DFT results

Q: What does DFT (LDA) give for the intermetallic MoCr(110) surface (Pm-3m) (12.7 Å thick)?
A: The vacuum work function is 5.0 eV.

Q: What does DFT (LDA) give for intermetallic La₆NiSn₂ (Fm-3m)?
A: The mean density of states in a window of roughly ±0.2 eV centred on E_F is 0.927 states/eV per atom.

Q: What does hybrid DFT (HSE06) give for Ti5MoSe8 (Pm) (middle pair)?
A: The mean density of states in a window of roughly ±0.4 eV centred on E_F is 0.371 states/eV per atom.

Q: What does DFT-PBEsol give for intermetallic Ta₃Au₂ (I4/mmm)?
A: The mean density of states in a window of roughly ±0.4 eV centred on E_F is 0.590 states/eV per atom.

Q: What does BEEF-vdW give for Au on the Pt site (next to 12 Pt) in intermetallic Pt₇Cu (Fm-3m) (1-in-28 replacement)?
A: The mean density of states in a window of roughly ±0.4 eV centred on E_F is 1.239 states/eV per atom.

Task: estimate the MACE-MPA-0 (machine-learned potential) result for a neutral Sn-site vacancy (site 3 of 4) in intermetallic AuCu₇Sn₈ (P-3m1) (supercell size: 48 atoms, reference: pure elements).
Answer: defect formation enthalpy ΔH_f 1.5 eV

Task: estimate the DFT-PBEsol result for Au on the Rh site in intermetallic V₆RhGa (Pm-3) (1-in-4 replacement).
Answer: mean density of states in a window of roughly ±0.4 eV centred on E_F 1.175 states/eV per atom

Q: What does PET-OMAD-S (machine-learned potential) give for a neutral Pd-on-Sn antisite in Pd2CuSn (P4/mmm) (32-atom cell, from the pure elements)?
A: The defect formation enthalpy ΔH_f is 0.5 eV.

Task: estimate the hybrid DFT (HSE06) result for the (101) surface plane of strontium gallium aluminum selenide (SrGaAlSe₄) (P4/nbm) (4.8 Å thick).
Answer: IP 6.2 eV

Q: What does hybrid DFT (HSE06) give for a neutral W-site vacancy in K₂WO₃S (C2/m) (cell size N_atoms = 28)?
A: The average nearest-neighbor outward relaxation at the defect site is -0.275 Å and the maximum host-atom displacement Δr_max is 2.124 Å.

Task: estimate the HISS result for V2AgO6 (P-1).
Answer: calculated band gap 2.8 eV

Q: What does HSE06+BSE give for the GaBAs₂(11-20) surface (P3m1) (3.7 Å thick)?
A: The E_B of the lowest-lying direct exciton is 0.864 eV.

Q: What does BLYP give for a (11-20) thin film of SrGeF (≈8-Å-thick layer, indices in the ordered crystal's lattice basis)?
A: The electron affinity (EA) is 2.3 eV.

Q: What does DFT (r2SCAN) give for Se on the S site (site 3 of 3) in Cd₃S₂Te (Fdd2) (1-in-8 replacement)?
A: The energy of substitution is 0.1 eV.

Task: estimate the DFT-PBEsol result for the intermetallic RhBi₂(001) surface (P2₁/c) (9.3 Å thick).
Answer: mean density of states in a window of roughly ±0.2 eV centred on E_F 0.611 states/eV per atom

Q: What does r2SCAN+D3(BJ) give for N on the O site in BaH₄O₂Br₂ (C2/c) (1-in-16 replacement)?
A: The energy of substitution is 4.3 eV.

Q: What does DFT (r2SCAN) give for the intermetallic Ta₅VMo₄(110) surface (P4/mmm) (9.0 Å thick)?
A: The E_surf is 2.8 J m⁻².

Q: What does EV93 give for the (110) surface of Fr2NiCl6 (Fm-3m) (7.3 Å film)?
A: The IP is 6.3 eV.

Q: What does DFT (LDA) give for yttrium aluminum nitride (Y₃AlN₄) (Pm-3m) (remark: doubtful: it includes the strain energy of another functional's geometry)?
A: The energy of mixing ΔE_mix (reference states: YN and AlN, both in space group Fm-3m) is 301.8 meV/atom.

Q: What does hybrid DFT (HSE06) give for a neutral Ga interstitial in scandium gallium silicide (Sc₅Ga₂Si) (Fmmm) (supercell size: 32 atoms, reference: pure elements) (remark: doubtful: it includes the strain energy of another functional's geometry)?
A: The defect formation enthalpy ΔH_f is 1.0 eV.

Q: What does BEEF-vdW give for the Ba₂AuO₂I(11-20) surface (R-3m) (8.7 Å thick)?
A: The E_surf is 0.4 J m⁻².

Q: What does DFT (r2SCAN) give for AgBSe₂ (I-42d)?
A: The mass density is 6.011 g/cm3, the nearest-neighbor distance averaged over all atoms is 2.230 Å, the unit-cell edge length a is 5.783 Å, the cell parameter along the c axis is 9.140 Å and the avg. distance from Ag to its 4 NNs is 2.653 Å.

Q: What does DFT (r2SCAN) give for a neutral Sc vacancy in SrScAs (P4/nmm) (48-atom cell)?
A: The mean density of states in a window of roughly ±0.4 eV centred on E_F is 0.788 states/eV per atom.

Q: What does r2SCAN+D3(BJ) give for a neutral Ti-site vacancy in magnesium orthotitanate (Pbam) (cell size N_atoms = 28)?
A: The net spin magnetic moment per cell is 4 μB and the maximum local spin moment is 0.728 μB.